When Sn on Ga's site in beta-Ga2O3 in C2/m (octahedral Ga site, charge +1, no free-carrier scattering, 1e20 defects/cm³) is calculated with r2SCAN + T-matrix and Boltzmann transport (remark: this method missed its lab check on dopants that give free carriers; the defect's scattering is probably a little low; the longest shear waves are probably too slow), the mean phonon-defect scattering rate from the force-constant change alone (1 THz) is 0.039 ns⁻¹.
When a Cr dopant on a Si site in 4H-silicon carbide in P6_3mc, no. 186 (4H, Si(h) site, neutral charge state, 2 unpaired electrons, defect concentration 1×10²⁰ cm⁻³) is calculated with HSE06 (partly with r2SCAN force constants) + T-matrix and Boltzmann transport (remark: the same calculation in r2SCAN missed its lab check; leaves out scattering by the defect's spin or reorientation; from a small supercell, whose images affect the defect strongly), the mean phonon-defect scattering rate from the force-constant change alone (2 THz) is 0.069 ns⁻¹, the mean phonon-defect scattering rate from the force-constant change alone (3 THz) is 0.35 ns⁻¹, the mean phonon-defect scattering rate from the force-constant change alone (4 THz) is 1.1 ns⁻¹, the mean phonon-defect scattering rate from the force-constant change alone (6 THz) is 6.5 ns⁻¹, the mean phonon-defect scattering rate from the force-constant change alone (8 THz) is 50 ns⁻¹ and the mean phonon-defect scattering rate from the force-constant change alone (12 THz) is 34 ns⁻¹.
When a vanadium dopant on a Ge site in zinc-blende GeSi (ordered model, q = -1, spin moment 2 μB, without phonon-carrier scattering, n_def = 1×10²⁰ cm⁻³) is calculated with PBEsol (partly with r2SCAN force constants) + T-matrix and Boltzmann transport (remark: the same calculation in r2SCAN missed its lab check on dopants that give free carriers; leaves out scattering by the defect's spin or reorientation; from a small supercell, whose images affect the defect strongly; the real, disordered material conducts heat much less well), the mean phonon-defect scattering rate from the force-constant change alone (0.5 THz) is 0.052 ns⁻¹, the mean phonon-defect scattering rate from the force-constant change alone (1 THz) is 0.95 ns⁻¹, the mean phonon-defect scattering rate from the force-constant change alone (1.5 THz) is 6.8 ns⁻¹, the mean phonon-defect scattering rate from the force-constant change alone (2 THz) is 69 ns⁻¹, the mean phonon-defect scattering rate from the force-constant change alone (3 THz) is 82 ns⁻¹ and the mean phonon-defect scattering rate from the force-constant change alone (4 THz) is 65 ns⁻¹.
We ran HSE06 (partly with r2SCAN force constants) + T-matrix and Boltzmann transport on Cd on a lattice site in diamond (carbon) (-2 charge state, 1 × 10²⁰ defects per cm³, excluding phonon scattering by free carriers) (remark: the same calculation in r2SCAN missed its lab check on dopants that give free carriers; from a small supercell, whose images affect the defect strongly) and found that its mean phonon-defect scattering rate from the force-constant change alone (4 THz) is 0.28 ns⁻¹, its mean phonon-defect scattering rate from the force-constant change alone (6 THz) is 1.5 ns⁻¹, its mean phonon-defect scattering rate from the force-constant change alone (8 THz) is 5.2 ns⁻¹, its mean phonon-defect scattering rate from the force-constant change alone (12 THz) is 63 ns⁻¹, its mean phonon-defect scattering rate from the force-constant change alone (16 THz) is 200 ns⁻¹ and its mean phonon-defect scattering rate from the force-constant change alone (24 THz) is 110 ns⁻¹.
We ran PBEsol (partly with r2SCAN force constants) + T-matrix and Boltzmann transport on a Cd dopant on a Ga site in gallium(III) arsenide (-1 charge state, 1 × 10²⁰ defects per cm³, excluding phonon scattering by free carriers) (remark: the same calculation in r2SCAN missed its lab check on dopants that give free carriers; the defect's scattering is probably a little low) and found that its mean phonon-defect scattering rate from the force-constant change alone (0.5 THz) is 0.015 ns⁻¹, its mean phonon-defect scattering rate from the force-constant change alone (1 THz) is 0.36 ns⁻¹, its mean phonon-defect scattering rate from the force-constant change alone (1.5 THz) is 14 ns⁻¹, its mean phonon-defect scattering rate from the force-constant change alone (2 THz) is 50 ns⁻¹, its mean phonon-defect scattering rate from the force-constant change alone (3 THz) is 35 ns⁻¹ and its mean phonon-defect scattering rate from the force-constant change alone (4 THz) is 1.0 ns⁻¹.
We ran PBEsol (partly with r2SCAN force constants) + T-matrix and Boltzmann transport on interstitial As in MgO in Fm-3m (charge +3, no free-carrier scattering, 1e20 defects/cm³) (remark: the same calculation in r2SCAN missed its lab check on dopants that give free carriers; the defect's scattering is probably a little low) and found that its mean phonon-defect scattering rate from the force-constant change alone (2 THz) is 42 ns⁻¹, its mean phonon-defect scattering rate from the force-constant change alone (3 THz) is 240 ns⁻¹, its mean phonon-defect scattering rate from the force-constant change alone (4 THz) is 350 ns⁻¹, its mean phonon-defect scattering rate from the force-constant change alone (6 THz) is 320 ns⁻¹, its mean phonon-defect scattering rate from the force-constant change alone (8 THz) is 290 ns⁻¹ and its mean phonon-defect scattering rate from the force-constant change alone (12 THz) is 380 ns⁻¹.